First-principles data

SrBiBSe4 (C2/m) by r2SCAN+rVV10 => mean electron mass 0.55 electron masses
KSi2P3 (C2/c) by r²SCAN => mean electron mass 0.35 electron masses
Sr(H2PO4)2 (P1) by r2SCAN+rVV10 => mean electron mass 0.51 electron masses
Cs2PdI2Cl4 (I4/mmm) by r2SCAN+rVV10 => mean electron mass 0.21 electron masses
Li7AsN4 (P42/nmc) by r²SCAN => mean electron mass 0.47 electron masses
MnTaNbO6 (P21212) by r2SCAN+U => mean electron mass 12.00 electron masses
CuC10N2H6I4Br2 (P-1) by r2SCAN+rVV10 => mean electron mass 11.00 electron masses
Cs2RbTiCl6 (C2/m) by r2SCAN+U+rVV10 => mean electron mass 5.80 electron masses
BaMgZnV2O8 (Iba2) by r²SCAN => mean electron mass 3.20 electron masses
BaSnS2 (Pm) by r2SCAN+rVV10 => mean electron mass 0.35 electron masses
CsRb2At3 (P-3m1) by r2SCAN+rVV10 => mean electron mass 0.29 electron masses
Na2NiAlO4 (P2/m) by r2SCAN+U => mean electron mass 1.50 electron masses
cesium persulfate (Cs2S2O8) (P21/c) by r²SCAN => mean electron mass 32.00 electron masses
lithium tetrachloroaurate (LiAuCl4) (C2/c) by r2SCAN+rVV10 => mean electron mass 1.20 electron masses
Hg3Se2Br2 (C2/m) by r2SCAN+rVV10 => mean electron mass 0.27 electron masses
C14H19NO4S (P21) by r2SCAN+rVV10 => mean electron mass 5.40 electron masses
NdTa7O19 (P-6c2) by r²SCAN => mean electron mass 2.50 electron masses
ordered Cs0.75Li0.25F (C2/m) by r²SCAN => mean electron mass 0.49 electron masses
NASICON-type KHf2(PO4)3 by r²SCAN => mean electron mass 4.80 electron masses
C18H14CuN8O8S2 (P-1) by r2SCAN+rVV10 => mean electron mass 26.00 electron masses
LiPbYS3 (C2/m) by r²SCAN => mean electron mass 0.45 electron masses
C8H20F4O4Te (P21) by r2SCAN+rVV10 => mean electron mass 28.00 electron masses
CsAu2AsSe4 (I222) by r2SCAN+rVV10 => mean electron mass 1.00 electron masses
C10H8ClN3O2 (P-1) by r2SCAN+rVV10 => mean electron mass 17.00 electron masses
LiAgBr2 (P-4m2) by r2SCAN+rVV10 => mean electron mass 0.34 electron masses
Sc2Te2S2O13 (P-1) by r²SCAN => mean electron mass 1.40 electron masses
Tl2TiCl5 (Pmmm) by r2SCAN+U+rVV10 => mean electron mass 11.00 electron masses
barium diselenide (BaSe2) (I4/mmm) by r2SCAN+rVV10 => mean electron mass 0.94 electron masses
Cs2SiAs2 (Ibam) by r2SCAN+rVV10 => mean electron mass 0.85 electron masses
K2LiRh3F12 (R-3m) by r²SCAN => mean electron mass 9.00 electron masses
Ca2(BO3)(OH)·H2O (P1) by r²SCAN => mean electron mass 0.55 electron masses
In2ClF (P21/m) by r2SCAN+rVV10 => mean electron mass 0.33 electron masses